## monoclinic Cu₃PS₄ [Pm]
r2SCAN results
ρ: 4.165 g/cm^3
mean nearest-neighbor separation: 2.174 angstrom

## orthorhombic HfSi₄TaTi₂ [Pmmm]
PBEsol results
ρ: 7.699 g/cm^3
mean nearest-neighbor separation: 2.594 angstrom
lattice parameter a: 3.642 angstrom
unit cell dimension b: 4.462 angstrom
cell length c: 7.532 angstrom
⟨d_NN⟩ (Ta site, 12-fold coordination): 2.839 angstrom

## orthorhombic STa [Pnma]
PBE results
ρ: 11.12 g/cm^3
mean nearest-neighbor separation: 2.513 angstrom
lattice parameter a: 6.449 angstrom
unit cell dimension b: 3.306 angstrom
cell length c: 5.965 angstrom
⟨d_NN⟩ (Ta site, 6-fold coordination): 2.560 angstrom
experimental value: STa (phase not stated): density 9.2 g/cm³

## monoclinic I₂NbP₂Sc [Pm]
PBE+D3(BJ) results
ρ: 4.689 g/cm^3
mean nearest-neighbor separation: 2.583 angstrom
lattice parameter a: 6.327 angstrom
unit cell dimension b: 3.783 angstrom
cell length c: 6.726 angstrom
angle β between the conventional lattice vectors a and c: 93.94 deg